* In$_6$Te$_2$SeS$_{12}$ (#87): HSE06 energy of mixing from In2TeS4 and In2SeS4 in the I4/m structure 3.267 meV/atom